Simulation summary

With vdW-DF-cx, we obtain for the (110) surface of FePtNi2 in Pmmm (8.3 Å film) (remark: doubtful: it includes the strain energy of another functional's geometry) a surface formation energy of 2.46 J m⁻². With LDA, we obtain for a (0 1 0)-oriented surface of AuCdSn₈ in C222 (film 11.8 angstroms in thickness) (remark: doubtful: it includes the strain energy of another functional's geometry) a surface formation energy of 0.58 J m⁻². Calculations on the (100) surface of NbMo2 in Fmmm (4.8 Å film) with PBE yield a near-Fermi-level density of states (DOS, window half-width ≈ 0.2 eV) of 1.343 states/eV per atom. With GFN1-xTB (tight binding), we obtain for ordered Sn₀.₇₅Si₀.₂₅ in Fmm2 a Hill-averaged shear modulus G_H of 15.32 GPa, a Hill-averaged Young's modulus of 42.19 GPa and a ΔE_mix vs. I4/mmm Si and I4/mmm Sn of 49.25 meV per atom. With LDA, we obtain for a two-dimensional (2D) nanosheet of Mo₃WSe₂Te₆ a calculated E_g of 0.00 eV. Calculations on C substituting for N (next to 6 Zr) in HfZr2N3 in P-3m1 (8.33% C) with r²SCAN yield a near-Fermi-level density of states (DOS, window half-width ≈ 0.4 eV) of 0.290 states/eV per atom. With PW91, we obtain for a (100)-cut slab of SrAl₄ (thickness ≈ 9 Å) (remark: doubtful) a near-Fermi-level density of states (DOS, window half-width ≈ 0.2 eV) of 0.410 states/eV per atom. Calculations on a (001)-cut slab of NiGe (~9 Å thick, outermost Ge replaced by Al) with PBE (remark: doubtful) yield a near-Fermi-level density of states (DOS, window half-width ≈ 0.2 eV) of 0.410 states/eV per atom.